HSE06 hybrid DFT predicts that Y2Sc6AlInN10 [P1, no. 1] (remark: doubtful: it includes the strain energy of another functional's geometry) has a ΔE_mix vs. Cm YSc3InN5 and Cm YSc3AlN5 of 5.189 meV per atom.